Calculations on CaMgSnCl<sub>6</sub> (space group No. 163) with r²SCAN+rVV10 yield an E(VB) − E(VB−1) of 0.61 eV.
Calculations on Pd<sub>12</sub>Ga<sub>3</sub>Al (space group No. 123) with DFT-r2SCAN yield a mean imaginary dielectric constant ε₂ due to interband transitions at wavelengths of 800 to 2500 nm of 27.
Calculations on Li<sub>2</sub>TlI<sub>2</sub>Br (space group No. 115) with r²SCAN+rVV10 yield an absolute value of the nuclear quadrupole coupling constant of bromine of 20.6 MHz and a highest ν<sub>NQR</sub>(Br) of 10.3 MHz.
With r²SCAN shifted to the HSE06 gap, we obtain for CsGaSiO<sub>4</sub> (space group No. 173) an absorption threshold for vertical transitions at α = 1 μm⁻¹ of 6.99 eV, a computed absorption edge offset above E<sub>g</sub> of 0.97 eV, an absorption threshold for vertical transitions at α = 10 μm⁻¹ of 7.46 eV, a linear absorption coefficient (direct transitions, 589 nm) of 0.00 per μm and an ideal PCE at 0.5 μm absorber thickness (direct transitions only) of 0.0 %.
Calculations on AgVO(AsO<sub>4</sub>) (space group No. 14) with r²SCAN+U shifted to the HSE06 gap yield a n(589 nm) for E ⊥ bc of 2.03, a refractive index n along [010] at λ = 589 nm of 2.13 and a c-axis refractive index at 589 nm of 2.27.
With r²SCAN+rVV10, we obtain for BaPdPuSe<sub>3</sub> (space group No. 63) a net magnetic moment μ of 0.00 Bohr magnetons per atom.
With DFT-r2SCAN, we obtain for C<sub>16</sub>H<sub>14</sub>N<sub>2</sub>O<sub>10</sub> (space group No. 2) a band gap E<sub>g</sub> neglecting spin-orbit coupling (r2SCAN) of 2.22 eV.
With DFT-r2SCAN, we obtain for Nb2Co3Ga (space group P63/mmc) a g(E<sub>F</sub>) of 0.70 per eV per atom.
Calculations on Sc<sub>3</sub>PtAuIn<sub>3</sub> (space group No. 174) with DFT-r2SCAN yield a Sc-3d N(E<sub>F</sub>) per eV per Sc atom of 0.75, a Pt-5d N(E<sub>F</sub>) per eV per Pt atom of 0.14, an Au-5d N(E<sub>F</sub>) per eV per Au atom of 0.067, an In-5s N(E<sub>F</sub>) per eV per In atom of 0.047 and an In-5p N(E<sub>F</sub>) per eV per In atom of 0.35.
With DFT-r2SCAN, we obtain for Ni<sub>3</sub>Cu (space group No. 65) an electric field gradient V<sub>zz</sub> at Cu of 0.42 ×10²¹ V/m², a η<sub>Q</sub>(Cu) of 0.99, an absolute value of the nuclear quadrupole coupling constant of copper of 2.26 MHz and a highest ν<sub>NQR</sub>(Cu) of 1.30 MHz.
With DFT-r2SCAN, we obtain for LiMgPd<sub>4</sub>Sn<sub>2</sub> (space group No. 166) a Pd-4d N(E<sub>F</sub>) per eV per Pd atom of 0.25, a Sn-5s N(E<sub>F</sub>) per eV per Sn atom of 0.081 and a Sn-5p N(E<sub>F</sub>) per eV per Sn atom of 0.56.
With DFT-r2SCAN, we obtain for SrPt<sub>6</sub>Al<sub>12</sub> (space group No. 166) an average partial charge on strontium by Bader partitioning of 1.33 e, an average partial charge on platinum by Bader partitioning of -3.65 e and an average partial charge on aluminum by Bader partitioning of 1.71 e.
With DFT-r2SCAN, we obtain for In<sub>3</sub>Sn<sub>4</sub>Bi (space group No. 31) an electron occupation of the 5s subshell per indium atom of 1.3, a centre of gravity of the occupied In 5s states with respect to the Fermi energy of -4.82 eV, an electron occupation of the 5p subshell per indium atom of 1.7, a centre of gravity of the occupied In 5p states with respect to the Fermi energy of -3.65 eV, an electron occupation of the 5s subshell per tin atom of 1.5 and a centre of gravity of the occupied Sn 5s states with respect to the Fermi energy of -6.91 eV.
Calculations on Sm<sub>4</sub>Co<sub>3</sub>Ga<sub>16</sub> (space group No. 123) with DFT-r2SCAN yield a reflectance at a wavelength of 450 nm of 57 %, a reflectance at a wavelength of 550 nm of 57 %, a reflectance at a wavelength of 633 nm of 58 % and a reflectance at a wavelength of 650 nm of 58 %.
Calculations on NpOsPN (space group P4/nmm) with DFT-r2SCAN yield an imaginary part of the interband dielectric function at 3 eV of 12 and an imaginary part of the interband dielectric function at 5 eV of 7.9.
Calculations on CaPd<sub>2</sub>F<sub>8</sub> (space group No. 12) with DFT-r2SCAN yield a largest magnetic moment from the spin density integrated over an atomic sphere of 0.53 μ_B.
With DFT-r2SCAN, we obtain for Ti5TaCo4 (space group P4/mmm) a reflectance at a wavelength of 450 nm of 54 %, a reflectance at a wavelength of 550 nm of 50 %, a reflectance at a wavelength of 633 nm of 50 % and a reflectance at a wavelength of 650 nm of 49 %.
Calculations on CoMnCr<sub>2</sub>O<sub>6</sub> (space group No. 146) with r²SCAN+U shifted to the HSE06 gap yield a static index of refraction (electronic only) of 2.49, an ε<sub>inf</sub> of 6.22, a real refractive index (589 nm) of 2.75, a long-wavelength Δn of 0.010, a 589 nm birefringence of 0.017 and an absorption threshold for vertical transitions at α = 1 μm⁻¹ of 2.64 eV.
Calculations on TiRhPtAl (space group I-4m2) with DFT-r2SCAN yield a C<sub>abs</sub>/V of a small sphere in water (400–700 nm) of 8.8 μm²/μm³ and a C<sub>abs</sub>/V of a small sphere in water (700–1350 nm) of 4.3 μm²/μm³.
With DFT-r2SCAN, we obtain for Zr<sub>4</sub>Fe<sub>2</sub>Al<sub>5</sub> (space group No. 10) a bulk resistivity times mean free path along the axis where the product is largest of 27.8 ×10⁻¹⁶ Ω m² and a spin polarization of the current of 12 %.
Calculations on Ti<sub>3</sub>VCo<sub>4</sub> (space group No. 123) with DFT-r2SCAN yield a shear modulus of 91.6 GPa, a Young's modulus E of 233 GPa, a ν of 0.27, a theoretical density of 6.87 g/cm³, a bulk modulus (K) of 172 GPa and an elastic anisotropy index Aᵁ of 0.01.
Calculations on PbAu<sub>2</sub>S<sub>4</sub> (space group No. 88) with DFT-r2SCAN yield an electric field gradient V<sub>zz</sub> at Pb of 6.70 ×10²¹ V/m², a η<sub>Q</sub>(Pb) of 0.00, an electric field gradient V<sub>zz</sub> at S of -15.7 ×10²¹ V/m², a η<sub>Q</sub>(S) of 0.67, an absolute value of the nuclear quadrupole coupling constant of sulfur of 26.4 MHz and a highest ν<sub>NQR</sub>(S) of 14.2 MHz.
Calculations on CaRu<sub>2</sub>As<sub>2</sub> (space group No. 139) with DFT-r2SCAN yield an average partial charge on calcium by Bader partitioning of 1.44 e, an average partial charge on ruthenium by Bader partitioning of -0.33 e and an average partial charge on arsenic by Bader partitioning of -0.39 e.
With r²SCAN with spin–orbit coupling, we obtain for TaMn<sub>2</sub>B<sub>4</sub> (space group No. 71) a magneto-crystalline anisotropy energy density K<sub>MCA</sub> of 0.39 MJ/m³, an E<sub>MAE</sub> of 0.075 meV per magnetic atom, an anisotropy field B<sub>a</sub> of 1.1 T, a magnetic hardness parameter of 0.81, an upper bound on (BH)_max of 151 kJ/m³ and a spin-only magnetisation of 0.87 T.
Calculations on Sr<sub>2</sub>SnO(PO<sub>4</sub>)<sub>2</sub> (space group No. 15) with DFT-r2SCAN yield an electron m* at 9° relative to [101] of 0.58 m0, an electron m* at 4° relative to [10−1] of 0.69 m0 and an effective mass of electrons along the crystallographic b axis of 0.91 m0.
Calculations on Ca<sub>8</sub>Pd<sub>2</sub>Zn (space group No. 8) with DFT-r2SCAN yield a g(E<sub>F</sub>) of 0.74 per eV per atom.
With DFT-r2SCAN, we obtain for Ca3ReO6 (space group P21/c) a shear modulus of 62.0 GPa, a Young's modulus E of 160 GPa, a ν of 0.29, a theoretical density of 5.23 g/cm³, a bulk modulus (K) of 128 GPa and an elastic anisotropy index Aᵁ of 0.15.
Calculations on Sc2Ni3CuSi4 (space group P-4m2) with DFT-r2SCAN yield an imaginary part of the interband dielectric function at 0.5 eV of 40, an imaginary part of the interband dielectric function at 0.75 eV of 28, an imaginary part of the interband dielectric function at 1 eV of 30, an imaginary part of the interband dielectric function at 1.25 eV of 20, an imaginary part of the interband dielectric function at 1.5 eV of 12 and an imaginary part of the interband dielectric function at 2 eV of 12.
Calculations on ScHf<sub>6</sub>N<sub>8</sub> (space group No. 225) with DFT-r2SCAN yield an average partial charge on scandium by Bader partitioning of 1.82 e, an average partial charge on hafnium by Bader partitioning of 2.21 e and an average partial charge on nitrogen by Bader partitioning of -1.88 e.
Calculations on AgInS<sub>2</sub> (space group No. 160) with DFT-r2SCAN yield a m<sub>e</sub>* of 0.14 m0.
Calculations on La<sub>8</sub>Sn<sub>5</sub>S (space group No. 82) with DFT-r2SCAN yield an average partial charge on lanthanum by Bader partitioning of 1.33 e, an average partial charge on tin by Bader partitioning of -1.83 e and an average partial charge on sulfur by Bader partitioning of -1.50 e.
Calculations on TiW (space group No. 11) with DFT-r2SCAN yield a formation enthalpy of 0.04 eV atom⁻¹.